monoclinic TlYO2Br2 (space group P21/m, #11)
functional: vdW-DF3-opt2
formation energy: -1.81 eV/atom

hexagonal Be3TiN3 (space group P63/mmc, #194)
functional: r2SCAN+rVV10
density: 3.67 g/cm³
cohesive energy: 5.82 eV/atom
states at Fermi level: 0.162 per eV per atom

cubic CrSb3 (space group Im-3, #204)
functional: r²SCAN
formation energy: -0.06 eV/atom

TbPt2B (space group P6222)
functional: GGA-PBE
formation energy: -1.00 eV/atom

cubic Rb2RaMgBr6 (space group Fm-3m, #225)
functional: HSE
calculated least direct gap: 4.87 eV

tetragonal Ra2BeF6 (space group I4/mmm, #139)
functional: r2SCAN0
calculated least direct gap: 10.46 eV
density: 7.22 g/cm³
energy above competing phases: 153 meV/atom

Co6Ga5Ge2 (space group R-3m)
functional: r²SCAN
volume: 12.3 Å³/atom

monoclinic RbK3Pd2C4 (space group Pm, #6)
functional: r2SCAN+rVV10
density: 3.21 g/cm³
energy above competing phases: 7 meV/atom
cohesive energy: 4.36 eV/atom